Zr4NiCu [P4/mcc] by DFT (r2SCAN) (remark: metallic, and in good metals electrons carry most of the heat) => bulk-to-shear modulus ratio 7.51, speed of longitudinal sound waves 4.37 km/s, shear wave velocity 1.47 km/s, Debye-averaged speed of sound 1.67 km/s, Debye temperature 187 K, κ<sub>L</sub>,min 0.58 W/(m K)
Co2PtSe4 [Fd-3m] by DFT (r2SCAN) (remark: metallic, and in good metals electrons carry most of the heat) => bulk-to-shear modulus ratio 3.85, speed of longitudinal sound waves 4.39 km/s, shear wave velocity 1.93 km/s, Debye-averaged speed of sound 2.18 km/s, Debye temperature 247 K, κ<sub>L</sub>,min 0.67 W/(m K)
Ta<sub>2</sub>WMo<sub>2</sub>Si<sub>3</sub> [Ibam] by DFT (r2SCAN) (remark: metallic, and in good metals electrons carry most of the heat) => bulk-to-shear modulus ratio 1.85, speed of longitudinal sound waves 6.11 km/s, shear wave velocity 3.42 km/s, Debye-averaged speed of sound 3.81 km/s, Debye temperature 461 K, κ<sub>L</sub>,min 1.2 W/(m K)
Sc<sub>2</sub>IrPt<sub>3</sub>Ge<sub>4</sub> [P-4m2] by DFT (r2SCAN) (remark: metallic, and in good metals electrons carry most of the heat) => bulk-to-shear modulus ratio 3.79, speed of longitudinal sound waves 4.39 km/s, shear wave velocity 1.94 km/s, Debye-averaged speed of sound 2.19 km/s, Debye temperature 252 K, κ<sub>L</sub>,min 0.69 W/(m K)
MgTa<sub>2</sub>S<sub>4</sub> [Imm2] by DFT (r2SCAN) => bulk-to-shear modulus ratio 3.55, speed of longitudinal sound waves 4.52 km/s, shear wave velocity 2.04 km/s, Debye-averaged speed of sound 2.31 km/s, Debye temperature 260 K, κ<sub>L</sub>,min 0.69 W/(m K)
SrCaSn2O6 [Pmn21] by DFT (r2SCAN) => bulk-to-shear modulus ratio 1.88, speed of longitudinal sound waves 6.84 km/s, shear wave velocity 3.81 km/s, Debye-averaged speed of sound 4.24 km/s, Debye temperature 540 K, κ<sub>L</sub>,min 1.5 W/(m K)
Ti<sub>3</sub>CTe [Cmcm] by DFT (r2SCAN) (remark: metallic, and in good metals electrons carry most of the heat) => bulk-to-shear modulus ratio 1.89, speed of longitudinal sound waves 6.13 km/s, shear wave velocity 3.41 km/s, Debye-averaged speed of sound 3.80 km/s, Debye temperature 456 K, κ<sub>L</sub>,min 1.2 W/(m K)
VCrB<sub>3</sub> [Cmcm] by DFT (r2SCAN) (remark: metallic, and in good metals electrons carry most of the heat) => bulk-to-shear modulus ratio 1.15, speed of longitudinal sound waves 10.1 km/s, shear wave velocity 6.41 km/s, Debye-averaged speed of sound 7.05 km/s, Debye temperature 1040 K, κ<sub>L</sub>,min 3.1 W/(m K)
Sc5Ir4Ag [P4/mmm] by DFT (r2SCAN) (remark: metallic, and in good metals electrons carry most of the heat) => bulk-to-shear modulus ratio 2.07, speed of longitudinal sound waves 4.75 km/s, shear wave velocity 2.58 km/s, Debye-averaged speed of sound 2.88 km/s, Debye temperature 331 K, κ<sub>L</sub>,min 0.83 W/(m K)
Co3B7O13I [R3c] by r2SCAN+U => bulk-to-shear modulus ratio 1.56, speed of longitudinal sound waves 8.15 km/s, shear wave velocity 4.79 km/s, Debye-averaged speed of sound 5.31 km/s, Debye temperature 749 K, κ<sub>L</sub>,min 2.2 W/(m K)
La<sub>4</sub>Bi<sub>2</sub>N<sub>2</sub>Se [C2/m] by r2SCAN+rVV10 (remark: metallic, and in good metals electrons carry most of the heat) => bulk-to-shear modulus ratio 1.87, speed of longitudinal sound waves 3.13 km/s, shear wave velocity 1.75 km/s, Debye-averaged speed of sound 1.95 km/s, Debye temperature 188 K, κ<sub>L</sub>,min 0.39 W/(m K)
MgTa<sub>2</sub>Pd<sub>9</sub> [I4/mmm] by DFT (r2SCAN) (remark: metallic, and in good metals electrons carry most of the heat) => bulk-to-shear modulus ratio 2.49, speed of longitudinal sound waves 4.84 km/s, shear wave velocity 2.47 km/s, Debye-averaged speed of sound 2.77 km/s, Debye temperature 332 K, κ<sub>L</sub>,min 0.88 W/(m K)
ScZr<sub>2</sub>Ni [P4mm] by DFT (r2SCAN) (remark: metallic, and in good metals electrons carry most of the heat) => bulk-to-shear modulus ratio 2.42, speed of longitudinal sound waves 4.77 km/s, shear wave velocity 2.46 km/s, Debye-averaged speed of sound 2.76 km/s, Debye temperature 303 K, κ<sub>L</sub>,min 0.74 W/(m K)
Zr5Cu4Al [P4/mmm] by DFT (r2SCAN) (remark: metallic, and in good metals electrons carry most of the heat) => bulk-to-shear modulus ratio 3.26, speed of longitudinal sound waves 4.96 km/s, shear wave velocity 2.31 km/s, Debye-averaged speed of sound 2.60 km/s, Debye temperature 297 K, κ<sub>L</sub>,min 0.78 W/(m K)
BiScS<sub>3</sub> [P2<sub>1</sub>/m] by r2SCAN+rVV10 => bulk-to-shear modulus ratio 2.14, speed of longitudinal sound waves 3.25 km/s, shear wave velocity 1.74 km/s, Debye-averaged speed of sound 1.95 km/s, Debye temperature 198 K, κ<sub>L</sub>,min 0.44 W/(m K)
BiIn2CrO6 [R3] by r2SCAN+U => bulk-to-shear modulus ratio 2.76, speed of longitudinal sound waves 5.71 km/s, shear wave velocity 2.83 km/s, Debye-averaged speed of sound 3.17 km/s, Debye temperature 403 K, κ<sub>L</sub>,min 1.2 W/(m K)
Sr7Ir4O15 [P21] by DFT (r2SCAN) => bulk-to-shear modulus ratio 2.18, speed of longitudinal sound waves 5.13 km/s, shear wave velocity 2.74 km/s, Debye-averaged speed of sound 3.06 km/s, Debye temperature 379 K, κ<sub>L</sub>,min 1.0 W/(m K)
Sc3GeTe2 [C2/c] by DFT (r2SCAN) (remark: metallic, and in good metals electrons carry most of the heat) => bulk-to-shear modulus ratio 1.55, speed of longitudinal sound waves 4.94 km/s, shear wave velocity 2.91 km/s, Debye-averaged speed of sound 3.23 km/s, Debye temperature 333 K, κ<sub>L</sub>,min 0.72 W/(m K)
Ca<sub>3</sub>Au<sub>4</sub>In<sub>4</sub> [Immm] by DFT (r2SCAN) (remark: metallic, and in good metals electrons carry most of the heat) => bulk-to-shear modulus ratio 3.36, speed of longitudinal sound waves 3.34 km/s, shear wave velocity 1.54 km/s, Debye-averaged speed of sound 1.74 km/s, Debye temperature 180 K, κ<sub>L</sub>,min 0.43 W/(m K)
FeZr<sub>6</sub>Cl<sub>14</sub> [Cmce] by r2SCAN+rVV10 => bulk-to-shear modulus ratio 1.64, speed of longitudinal sound waves 3.64 km/s, shear wave velocity 2.11 km/s, Debye-averaged speed of sound 2.34 km/s, Debye temperature 236 K, κ<sub>L</sub>,min 0.50 W/(m K)
YSc<sub>3</sub>Pt<sub>4</sub> [P4/mmm] by DFT (r2SCAN) (remark: metallic, and in good metals electrons carry most of the heat) => bulk-to-shear modulus ratio 3.79, speed of longitudinal sound waves 4.14 km/s, shear wave velocity 1.83 km/s, Debye-averaged speed of sound 2.06 km/s, Debye temperature 232 K, κ<sub>L</sub>,min 0.62 W/(m K)
Y<sub>2</sub>Pt<sub>5</sub>Au [Pbam] by DFT (r2SCAN) (remark: metallic, and in good metals electrons carry most of the heat) => bulk-to-shear modulus ratio 2.40, speed of longitudinal sound waves 4.13 km/s, shear wave velocity 2.14 km/s, Debye-averaged speed of sound 2.39 km/s, Debye temperature 274 K, κ<sub>L</sub>,min 0.69 W/(m K)
Co<sub>2</sub>RhSi<sub>2</sub> [P4/mbm] by DFT (r2SCAN) (remark: metallic, and in good metals electrons carry most of the heat) => bulk-to-shear modulus ratio 2.25, speed of longitudinal sound waves 6.84 km/s, shear wave velocity 3.61 km/s, Debye-averaged speed of sound 4.04 km/s, Debye temperature 535 K, κ<sub>L</sub>,min 1.6 W/(m K)
Ca<sub>3</sub>Hf<sub>2</sub>ZrN<sub>6</sub> [C2/m] by DFT (r2SCAN) => bulk-to-shear modulus ratio 1.29, speed of longitudinal sound waves 7.26 km/s, shear wave velocity 4.48 km/s, Debye-averaged speed of sound 4.94 km/s, Debye temperature 624 K, κ<sub>L</sub>,min 1.6 W/(m K)
BaAgF<sub>4</sub> [I4/mcm] by DFT (r2SCAN) => bulk-to-shear modulus ratio 3.20, speed of longitudinal sound waves 3.96 km/s, shear wave velocity 1.86 km/s, Debye-averaged speed of sound 2.09 km/s, Debye temperature 239 K, κ<sub>L</sub>,min 0.63 W/(m K)
NdRuGe [P4/nmm] by DFT (r2SCAN) (remark: metallic, and in good metals electrons carry most of the heat) => bulk-to-shear modulus ratio 1.97, speed of longitudinal sound waves 4.20 km/s, shear wave velocity 2.32 km/s, Debye-averaged speed of sound 2.58 km/s, Debye temperature 278 K, κ<sub>L</sub>,min 0.64 W/(m K)
terbium(III) hydride (TbH<sub>3</sub>) [P-3c1] by DFT (r2SCAN) => bulk-to-shear modulus ratio 1.43, speed of longitudinal sound waves 4.81 km/s, shear wave velocity 2.89 km/s, Debye-averaged speed of sound 3.20 km/s, Debye temperature 447 K, κ<sub>L</sub>,min 1.3 W/(m K)
AuSb<sub>2</sub>H<sub>4</sub>F<sub>16</sub> [P-1] by r2SCAN+rVV10 => bulk-to-shear modulus ratio 2.12, speed of longitudinal sound waves 2.74 km/s, shear wave velocity 1.47 km/s, Debye-averaged speed of sound 1.64 km/s, Debye temperature 214 K, κ<sub>L</sub>,min 0.61 W/(m K)
Cu<sub>5</sub>Al [Cmmm] by DFT (r2SCAN) (remark: metallic, and in good metals electrons carry most of the heat) => bulk-to-shear modulus ratio 2.90, speed of longitudinal sound waves 5.30 km/s, shear wave velocity 2.57 km/s, Debye-averaged speed of sound 2.89 km/s, Debye temperature 377 K, κ<sub>L</sub>,min 1.1 W/(m K)
Sn<sub>3</sub>B<sub>3</sub>O<sub>7</sub>F [Pna2<sub>1</sub>] by DFT (r2SCAN) => bulk-to-shear modulus ratio 1.63, speed of longitudinal sound waves 3.52 km/s, shear wave velocity 2.04 km/s, Debye-averaged speed of sound 2.27 km/s, Debye temperature 269 K, κ<sub>L</sub>,min 0.67 W/(m K)
PdAuZn<sub>2</sub> [Fm-3m] by DFT (r2SCAN) (remark: metallic, and in good metals electrons carry most of the heat) => bulk-to-shear modulus ratio 5.98, speed of longitudinal sound waves 3.86 km/s, shear wave velocity 1.43 km/s, Debye-averaged speed of sound 1.62 km/s, Debye temperature 197 K, κ<sub>L</sub>,min 0.62 W/(m K)
PtB<sub>2</sub>S<sub>4</sub>O<sub>16</sub> [P-1] by r2SCAN+rVV10 => bulk-to-shear modulus ratio 1.54, speed of longitudinal sound waves 3.87 km/s, shear wave velocity 2.28 km/s, Debye-averaged speed of sound 2.53 km/s, Debye temperature 326 K, κ<sub>L</sub>,min 0.88 W/(m K)